First-principles data

MgZr6O12 (R-3, no. 148) by r2SCAN+rVV10 => formation enthalpy -3.57 eV per atom
ZnHfN2 (P3m1, no. 156) by r2SCAN+rVV10 => formation enthalpy -1.24 eV per atom
ZrAl3-type MnPd3 by r2SCAN meta-GGA => formation enthalpy -0.37 eV per atom
Lu17PdAl6O36 (P1, no. 1) by r2SCAN meta-GGA => formation enthalpy -3.55 eV per atom
FeRh6Ga5 (Cmmm) by r2SCAN meta-GGA => formation enthalpy -0.67 eV per atom
Sr3ZnTa2O9 (P-3m1, no. 164) by HSE06 hybrid DFT => formation enthalpy -2.91 eV per atom
Tl2O3 (P2_1/m, no. 11) by r2SCAN meta-GGA => formation enthalpy -0.69 eV per atom; vs expt.: Tl2O3 (C-M2O3 type, Ia-3): formation enthalpy -395 kJ/mol (298 K)
Zr4FeN2 (Cmcm, no. 63) by r2SCAN meta-GGA => formation enthalpy -1.16 eV per atom
TlSrO2 (Cmmm, no. 65) by r2SCAN meta-GGA => formation enthalpy -1.87 eV per atom
Pu2C3-type Th2C3 by r2SCAN meta-GGA => formation enthalpy -0.38 eV per atom
rock-salt HfC (Fm-3m) by r2SCAN meta-GGA => formation enthalpy -1.08 eV per atom; vs expt.: formation enthalpy -209.6 kJ/mol
BiTeS (C2/m, no. 12) by r2SCAN+rVV10 => formation enthalpy -0.28 eV per atom
Ta2Ni3Si (P63/mmc) by r2SCAN meta-GGA => formation enthalpy -0.51 eV per atom
CaIrF6 (R-3, no. 148) by r2SCAN meta-GGA => formation enthalpy -2.64 eV per atom
CrB-type ZrAl by r2SCAN meta-GGA => formation enthalpy -0.52 eV per atom; vs expt.: formation enthalpy -85 kJ/mol
CuRu2O6 (P321, no. 150) by r2SCAN meta-GGA => formation enthalpy -0.98 eV per atom
La2SbTe3 (P4/nmm, no. 129) by r2SCAN+rVV10 => formation enthalpy -1.56 eV per atom
MgHgCd2S4 (I-42m, no. 121) by r2SCAN+rVV10 => formation enthalpy -0.85 eV per atom
Cr36Al18C18O (P-6m2, no. 187), ISPIN = 1 by r2SCAN meta-GGA => formation enthalpy -0.11 eV per atom
AuInSe2 (C2/m) by r2SCAN+rVV10 => formation enthalpy -0.38 eV per atom
Ti7RuV16O32 (I222) by HSE06 hybrid DFT => formation enthalpy -2.72 eV per atom
AgAlSnS4 (I-4, no. 82) by r2SCAN meta-GGA => formation enthalpy -0.70 eV per atom
Rb2GeTeO6 (Imma) by r2SCAN meta-GGA => formation enthalpy -1.46 eV per atom
NaLi16Tl15Zn16S32 (P1, no. 1) by r2SCANh => formation enthalpy -0.98 eV per atom